Simulation summary

gaseous YCl3(NHMe2), name: trichloro(dimethylamine)yttrium | ωB97M-V//ωB97X-D3(BJ) | yttrium 4d content of the orbital containing the added electron in the relaxed negative ion 38 % | yttrium 5s content of the orbital containing the added electron in the relaxed negative ion 34 % | fraction of the excess-electron orbital not spanned by the occupied free-atom shells at the anion equilibrium geometry 22 % | rms radius of the added electron's orbital at the anion equilibrium geometry 2.3 angstrom
gaseous Y(MeCp), name: (methylcyclopentadienyl)yttrium | ωB97M-V//ωB97X-D3(BJ) | yttrium 4d content of the orbital containing the added electron in the relaxed negative ion 67 % | carbon 2p content of the orbital containing the added electron in the relaxed negative ion 16 % | fraction of the excess-electron orbital not spanned by the occupied free-atom shells at the anion equilibrium geometry 17 % | rms radius of the added electron's orbital at the anion equilibrium geometry 1.9 angstrom
gaseous YCl3(PH3), name: trichloro(phosphine)yttrium | ωB97M-V//ωB97X-D3(BJ) | yttrium 4d content of the orbital containing the added electron in the relaxed negative ion 36 % | yttrium 5s content of the orbital containing the added electron in the relaxed negative ion 22 % | hydrogen 1s content of the orbital containing the added electron in the relaxed negative ion 9 % | phosphorus 3p content of the orbital containing the added electron in the relaxed negative ion 6 % | fraction of the excess-electron orbital not spanned by the occupied free-atom shells at the anion equilibrium geometry 23 % | rms radius of the added electron's orbital at the anion equilibrium geometry 2.3 angstrom